{"compound": "Ir1 Si4 Ti3", "space_group": "Pm, no. 6", "system": "bismuth substituting for silicon (Bi_Si) (site 4 of 4), 12.5% Bi substitution", "method": "r²SCAN+D3(BJ)-ATM", "density of states within about 0.4 eV of the Fermi level [states/eV per atom]": 0.547}
{"compound": "Nb1 O8 Ti3", "space_group": "Cmmm, no. 65", "system": "neutral oxygen vacancy (V_O) (site 3 of 3), 24-atom supercell", "method": "DFT-r2SCAN", "remark": "doubtful: the average over energy may be far from the value at the Fermi level itself, and can even change the other way", "density of states within about 0.4 eV of the Fermi level [states/eV per atom]": 0.467}
{"compound": "O4 Ti1 V1", "space_group": "Cmmm, no. 65", "system": "niobium substituting for vanadium (Nb_V), 1/4 substitution", "method": "DFT-PBE", "density of states within about 0.4 eV of the Fermi level [states/eV per atom]": 0.342, "spin polarisation near the Fermi level [%]": 91.47, "net spin moment of the cell [μB]": 4, "largest spin moment on one atom [μB]": 1.210}
{"compound": "PtNiSi2", "space_group": "P4mm", "method": "r²SCAN+rVV10", "density of states within about 0.4 eV of the Fermi level [states/eV per atom]": 0.257}
{"compound": "L12 YIn3", "method": "DFT-r2SCAN", "remark": "doubtful", "density of states within about 0.4 eV of the Fermi level [states/eV per atom]": 0.353}
{"compound": "ordered Ta0.5Nb0.5SSe", "space_group": "P3m1, no. 156", "system": "arsenic substituting for sulfur (As_S) (next to 3 Nb), 25% As substitution", "method": "optB88-vdW", "density of states within about 0.4 eV of the Fermi level [states/eV per atom]": 0.758}
{"compound": "Mo1 Nb1 S8 W2", "space_group": "P3m1, no. 156", "system": "neutral sulfur vacancy (V_S) (site 5 of 8), 36-atom supercell", "method": "GFN1-xTB (tight binding)", "remark": "doubtful: it relaxed to a cell whose proportions differ from the given one's by over 8%", "density of states within about 0.4 eV of the Fermi level [states/eV per atom]": 0.304}
{"compound": "Hf1 Se4 Ta1", "space_group": "P-3m1, no. 164", "system": "neutral hafnium-on-tantalum antisite defect (Hf_Ta), 24-atom supercell", "method": "r²SCAN+D3(BJ)", "density of states within about 0.4 eV of the Fermi level [states/eV per atom]": 0.304}